r2SCAN run on LiTl2TiCl6 (lithium thallium titanium chloride) (space group R-3, no. 148), In_Tl, 1 in 8 finished: net μ_spin per cell = 4 μB
HSE12 run on Mg-Co-Zn compound MgCo6Zn6 (space group C2/m, no. 12), Rh_Co (site 1 of 2), 1 in 12 finished: electronic DOS in a window of about ±0.4 eV centered on the Fermi energy = 0.211 states/eV per atom, spin polarization near the Fermi level = 27.03 %, net μ_spin per cell = 19.01 μB, highest spin magnetic moment among all atomic sites = 1.925 μB
r2SCAN+rVV10 run on Sn2Ge2Si3 (space group Cm, no. 8), neutral V_Si (site 6 of 6), 42-atom cell, from the pure elements (remark: doubtful: it includes the strain energy of another functional's geometry) finished: E_form = 1.84 eV
HSE03 run on Rb2ZnGe (rubidium zinc germanide) (space group Cmcm, no. 63), (010) face, 19.6 Å film finished: workfunction = 2.71 eV